[DFT-r2SCAN] Zn at the Cu(111)/α-Al₂O₃(0001) coincidence interface with Al-terminated α-Al₂O₃, solute at its lowest-energy site, one per 0.72 nm², with Al₂O₃ strained -4.2% and -4.2% to fit a 13:4 surface-cell match at 13.9° rotation (remark: an idealized interface, with no sites tried inside the Al2O3): distance between the zinc solute and its closest oxygen neighbor = 2.00 angstrom, distance between the zinc solute and its closest copper neighbor = 2.28 angstrom, distance between the zinc solute and its closest aluminum neighbor = 2.71 angstrom, net Bader charge of the Zn solute = 0.76 e, Voronoi volume of the Zn solute = 11.9 Å³
[DFT-r2SCAN] zinc segregated at the Ru(0001)∥O-terminated α-quartz SiO₂(0001) coincidence interface, solute at its lowest-energy site, one per 0.82 nm², with SiO₂ strained -0.9% and -0.9% to fit a 13:4 surface-cell match at 13.9° rotation (remark: an idealized interface, with no sites tried inside the SiO2): distance between the zinc solute and its closest oxygen neighbor = 1.86 angstrom, net Bader charge of the Zn solute = 1.35 e, Voronoi volume of the Zn solute = 11.4 Å³